{"compound": "monoclinic ordered YInSe₀.₅S₂.₅", "space_group": "Cm, No. 8", "method": "rev-vdW-DF2", "formation energy referenced to the P3m1 phases of YInSe₃ and YInS₃ [meV/atom]": 16.43}